Computed values

Crystal, Symmetry, System, Method, Remark, Result, lab value
Pd13Sn2, P-1, -, DFT-LDA, doubtful: it includes the strain energy of another functional's geometry, E_f -0.27 eV atom⁻¹, -
Sr2Ca2SbBiO, I4mm, -, r2SCAN meta-GGA, -, theoretical widest band gap in the vicinity of the Fermi level 1.169 eV; theoretical HOMO-LUMO energy gap ΔEHL 1.169 eV, -
Mn4CoNi15, P4/mmm, "Cu(Mn) center (site 1 of 2), 25% Cu", r2SCAN meta-GGA, -, lattice parameter a 3.524 Å; lattice constant c 17.66 Å; average distance from the dopant site to its 12 nearest neighbors 2.485 Å; ΔV_atom/V_atom -0.974 %, -
Sr2Cu2Zn, Immm, "(100) surface, 8.5 Å film", DFT (PBEsol), -, DOS within ~0.2 eV of EF 0.673 states/eV per atom, -
CoNi2Cu, I4/mmm, -, DFT-LDA, -, mean atomic volume 10.2 Å3/atom, -
LiLuF4(001), I41/a, 10.5 Å film, HISS+SOC, -, theoretical electronic band gap 9.87 eV, "bulk LiLuF4 (scheelite, I41/a): band gap 11.0 eV"
VSn2Se6, C2/m, "2D form, 1 layer", HSE06+D3(BJ), -, total magnetic moment per atom 0.11 Bohr magnetons per atom, -
RhPt2B(100), Pmmn, 4.2 Å film, r²SCAN+SOC, -, vacuum work function 5.11 eV, -